Computed values

HfTe2 (No. 164) by WC → electronic density of states near the Fermi level (within about 0.2 eV) 0.311 states/eV per atom, mean magnitude of the group velocity on the Fermi surface 5.088 10⁵ m/s
Ru3Ni2Cu (No. 99) by DFT-r2SCAN → electronic density of states near the Fermi level (within about 0.2 eV) 1.182 states/eV per atom
Mg2LaSmCu4 (No. 187), ε_[0001] = +1%, uniaxial by optB88-vdW+U → electronic density of states near the Fermi level (within about 0.2 eV) 1.355 states/eV per atom, spin polarisation near the Fermi level 56.16 %, maximum atom-resolved spin moment 5.435 μ_B
Ta4Ir (No. 87) by HISS → electronic density of states near the Fermi level (within about 0.2 eV) 0.438 states/eV per atom
Co3CuAl4 (No. 156), in the unit cell of Co3CuIn4 by rVV10 (remark: doubtful: a control may not isolate what it is meant to, or may not be quite as described) → electronic density of states near the Fermi level (within about 0.2 eV) 1.158 states/eV per atom, spin polarisation near the Fermi level -59.56 %, maximum atom-resolved spin moment 1.529 μ_B
Fe7InN2 (No. 225), +1.5% (001) biaxial strain, out-of-plane dimension fixed by DFT-r2SCAN → electronic density of states near the Fermi level (within about 0.2 eV) 0.662 states/eV per atom, spin polarisation near the Fermi level -78.64 %, maximum atom-resolved spin moment 3.141 μ_B
IrRh6Cd (No. 123) by DFT-HSE06 (remark: doubtful: the average over energy may be far from the value at the Fermi level itself, and can even change the other way) → electronic density of states near the Fermi level (within about 0.2 eV) 0.616 states/eV per atom
Ti4InPbN2 (No. 187), in the unit cell of Ti4InGeN2 by DFT-PBEsol → electronic density of states near the Fermi level (within about 0.2 eV) 0.648 states/eV per atom